First-principles data

We ran r²SCAN on monoclinic ordered Y2Si2.5Ge0.5 (space group C2/m, monoclinic) and found that its shortest Si–X distance (X in the first shell) is 2.403 Å and its maximum first-shell Si–neighbour separation r_max is 3.015 Å.
When monoclinic GeCl3F3Si (space group C2/m, monoclinic) is calculated with HSE06+D3, the shortest Si–X distance (X in the first shell) is 2.007 Å and the maximum first-shell Si–neighbour separation r_max is 2.011 Å.
We ran r²SCAN on X2-Y2SiO5 (space group C2/c, monoclinic) and found that its shortest Si–X distance (X in the first shell) is 1.617 Å and its maximum first-shell Si–neighbour separation r_max is 1.646 Å.
We ran r²SCAN on monoclinic FeZr2Si2 (space group C2/m, monoclinic) and found that its shortest Si–X distance (X in the first shell) is 2.243 Å and its maximum first-shell Si–neighbour separation r_max is 2.889 Å.
We ran r²SCAN on monoclinic Al3Y2Si2 (space group C2/m, monoclinic) and found that its shortest Si–X distance (X in the first shell) is 2.374 Å and its maximum first-shell Si–neighbour separation r_max is 2.998 Å.
When monoclinic Sc5SiSeS3 (space group Cm, monoclinic) is calculated with r²SCAN, the shortest Si–X distance (X in the first shell) is 2.584 Å and the maximum first-shell Si–neighbour separation r_max is 2.659 Å.
We ran r²SCAN on Si5C2Sn3 (space group Cm) (+1% uniaxial strain along [010]) (remark: doubtful: the k-mesh, or the interpolation on it, may be too coarse) and found that its shortest Si–X distance (X in the first shell) is 1.800 Å, its maximum first-shell Si–neighbour separation r_max is 2.747 Å and its mean transverse strain ε_trans is -0.354 %.
When monoclinic ordered WGe0.75Si1.25 (space group Cm, monoclinic) is calculated with r²SCAN, the shortest Si–X distance (X in the first shell) is 2.589 Å and the maximum first-shell Si–neighbour separation r_max is 2.703 Å.
We ran r²SCAN on monoclinic Re2Y2CSi2 (space group C2/m, monoclinic) and found that its shortest Si–X distance (X in the first shell) is 2.441 Å and its maximum first-shell Si–neighbour separation r_max is 2.559 Å.
When monoclinic NiZr2HfSi4 (space group Pm, monoclinic) is calculated with r²SCAN, the shortest Si–X distance (X in the first shell) is 2.266 Å and the maximum first-shell Si–neighbour separation r_max is 3.291 Å.
We ran HSE on monoclinic Cu2SiS3 (space group Cc) and found that its shortest Si–X distance (X in the first shell) is 2.088 Å and its maximum first-shell Si–neighbour separation r_max is 2.237 Å.
When monoclinic Pd5Si2 (space group C2/c, monoclinic) is calculated with r²SCAN, the shortest Si–X distance (X in the first shell) is 2.364 Å and the maximum first-shell Si–neighbour separation r_max is 2.705 Å.